Computed values

Compound; Symmetry; System; Functional; Remark; Result; expt.
Mg2PN3; Cmc21; -0.5% uniaxial strain along [001]; r2SCAN+D3(BJ); -; "E_strain 0.131 meV atom⁻¹; uniaxial stress (tension positive) -0.791 GPa"; -
RbScO₂; No. 194; P = 4.5 GPa; HSE06; -; calculated minimum direct band gap 5.610 eV; -
SnTiSi₂O₇; No. 5; -; r2SCAN; -; "wavenumber of the lowest-lying optical phonon at the Brillouin zone centre (negative if imaginary) 15.14 cm-1; average high-frequency dielectric constant 4.991; orientationally averaged refractive index in the long-wavelength limit 2.234"; -
Ir4P4TeS3; R3; -; r2SCAN; -; effective mass of electrons 0.61 m_0; -
MgSnO3; P21/m; -1.5% biaxial strain in the (001) plane; optB88-vdW; -; average volume per atom 13.7 Å3/atom; -
Ba₂ZnSeO₆; No. 225; -; MACE-MPA-0+D3(BJ) (machine-learned potential); -; wavenumber of the lowest-lying optical phonon at the Brillouin zone centre (negative if imaginary) 120.5 cm-1; -
CaScRh2; P4/mmm; on the lattice of CaYRh2; LDA; doubtful; "mean density of states in a window of roughly ±0.2 eV centred on E_F 0.436 states/eV per atom; mean Fermi speed 5.619 10⁵ m/s"; -
KBr; No. 136; -; HSE06; -; calculated band gap E_g 5.38 eV; KBr (Fm-3m): band gap 7.4 eV
KCd₂InSe₄; No. 121; -; r2SCAN+D3(BJ)-ATM; doubtful: it relaxed to a cell whose proportions differ from the given one's by over 8%; formation energy -0.84 eV per atom; -
Ba₂Au; No. 139; -; rev-vdW-DF2; -; average volume per atom 41.1 Å3/atom; -
ZnS; P3m1; +1% biaxial strain in the (11-20) plane; HSEsol; -; calculated minimum direct band gap 3.148 eV; unstrained ZnS (zincblende, F-43m): band gap 3.68 eV (300 K)
Ge₂SSeTe₂; No. 44; -; PBEsol; -; calculated band gap E_g 0.00 eV; -
HfTa3CN3; Pm-3m; -; r2SCAN+rVV10; -; mean density of states in a window of roughly ±0.2 eV centred on E_F 0.387 states/eV per atom; -
TiCuB; Cmcm; -2.25% biaxial strain in the (001) plane; r2SCAN+D3(BJ); -; average volume per atom 10.3 Å3/atom; -
SnCdS2; Pmmm; -; rVV10; -; calculated band gap E_g 0.00 eV; -
BaRh; No. 194; -; PBEsol; -; Debye temperature Θ_D from the average sound velocity 167.8 K; -
ordered Ba₀.₂₅Ca₀.₇₅Te; No. 123; -; r2SCAN; -; formation energy -1.92 eV per atom; -
HgPb₂I₄; No. 12; -; PBEsol; -; "polycrystalline transverse sound velocity 0.758 km/s; Debye temperature Θ_D from the average sound velocity 69.49 K"; -
Cu₂In₃; No. 164; -; LDA; without LO-TO splitting; maximum zone-center phonon frequency (no LO-TO splitting) 191 cm-1; -
Sr₂AgP; No. 166; -; PET-OMat-S (machine-learned potential); -; K_0 27 GPa; -
LaAg₂Al₂; No. 139; +3% [110] uniaxial strain; r2SCAN+D3(BJ)+SOC; -; average volume per atom 21.3 Å3/atom; -
Zr₂TiC; No. 187; -; SevenNet-0 (machine-learned potential); without LO-TO splitting; maximum zone-center phonon frequency (no LO-TO splitting) 526 cm-1; -
Pt₃PdSi₂; No. 21; -; PET-MAD-S 1.6 (machine-learned potential); doubtful; "G_Hill 55.81 GPa; Young's modulus E in the Hill approximation 152.6 GPa; ν_VRH 0.367; polycrystalline P-wave velocity 4.441 km/s; polycrystalline transverse sound velocity 2.035 km/s; Debye temperature Θ_D from the average sound velocity 274.7 K"; -
MgThI₂Br₄; No. 12; -; rVV10; -; "hole effective mass (harmonic mean over directions) 1.581 m_0; maximum phonon frequency at Γ (simulation cell) 271.6 cm-1; alloy formation enthalpy from the P3̄1m parent compounds MgThI₆ and MgThBr₆ 3.386 meV atom⁻¹"; -
Cs2AuH; R-3m; -; r2SCAN; -; average volume per atom 39.9 Å3/atom; -
ScLiGa2; R-3m; -; PBEsol; -; formation energy -0.44 eV per atom; -
CaCu₄Zn₂; No. 139; -; MACE-MPA-0 (machine-learned potential); -; "elastic stiffness c44 26.88 GPa; ν_VRH 0.312; polycrystalline P-wave velocity 4.312 km/s; polycrystalline transverse sound velocity 2.252 km/s; Debye temperature Θ_D from the average sound velocity 302.4 K"; -
Zr4CN; I-4m2; -; r2SCAN; -; "mean density of states in a window of roughly ±0.2 eV centred on E_F 0.437 states/eV per atom; Drude plasma energy ħω_p averaged over directions 3.674 eV; basal-plane Drude plasma energy ħω_p 3.517 eV; free-carrier plasma energy in the c direction 3.970 eV; directionally averaged resistivity–mean free path product 17.46 10⁻¹⁶ Ω m²; ρλ figure of merit for basal-plane transport 17.61 10⁻¹⁶ Ω m²"; -
Rb₂NaScCl₆; No. 225; -; TASK; -; median energy of optical transitions 13.02 eV; -
Cd3HgZn2Te6; P3m1; at 1 GPa; r2SCAN; -; wavenumber of the lowest-lying optical phonon at the Brillouin zone centre (negative if imaginary) 16.12 cm-1; -
Ca₂HgO₃; No. 166; -; PBEsol; -; "hole effective mass (harmonic mean over directions) 1.063 m_0; G_Hill 20.05 GPa; Young's modulus E in the Hill approximation 56.00 GPa; elastic stiffness c11 129.3 GPa; elastic stiffness c12 50.58 GPa"; -
TiAgZnGa; No. 47; -; HSE06; -; "mean density of states in a window of roughly ±0.2 eV centred on E_F 0.407 states/eV per atom; mean Fermi speed 5.447 10⁵ m/s"; -